DFT results

formula, symmetry, method, result
C8H7I2NS2, "Pna2_1, #33", r2SCAN+rVV10, energy above hull 183 meV/atom; cohesive energy 4.61 eV/atom; density 2.49 g/cm³; formation energy with spin-orbit coupling -0.017 eV/atom
In3MoO7, "P2_1, #4", r2SCAN+U, bulk over shear modulus 2.25; longitudinal sound speed 6.09 km/s; transverse sound speed 3.22 km/s; mean sound speed 3.60 km/s; Debye temperature 466 K; minimum lattice thermal conductivity 1.3 W/(m K)
BaAuZn2Al, "I4mm, #107", r²SCAN, quadrupole coupling size (Zn) 7.64 MHz; highest NQR line (Zn) 2.11 MHz; field gradient Vzz (Al) 0.32 ×10²¹ V/m²; field gradient's asymmetry (Al) 0.00; quadrupole coupling size (Al) 1.14 MHz; highest NQR line (Al) 0.341 MHz
ordered Y3PTe0.5S1.5, "C2/m, #12", r²SCAN, wavelength (dip in reflectance) 530 nm; reflectance (dip in reflectance) 12 %
IrAsSe, Pca21, r2SCAN shifted to the HSE06 gap, refractive index at 589 nm (along a) 4.15; refractive index at 589 nm (along b) 4.18; refractive index at 589 nm (along c) 4.16
ScPSe, "P4/nmm, #129", r²SCAN, field gradient Vzz (Sc) 2.05 ×10²¹ V/m²; field gradient's asymmetry (Sc) 0.00; quadrupole coupling size (Sc) 10.9 MHz; highest NQR line (Sc) 2.33 MHz; field gradient Vzz (P) -12.8 ×10²¹ V/m²; field gradient's asymmetry (P) 0.00
HfZrTiNi4As4, "Pm, #6", r²SCAN, shear modulus 73.7 GPa; Young's modulus 189 GPa; Poisson ratio 0.29; density 8.35 g/cm³; hydrostatic bulk modulus 147 GPa; universal anisotropy index 0.09
PtCd2Ga, "P6_3/mmc, #194", r²SCAN, states at the Fermi level 0.18 per eV per atom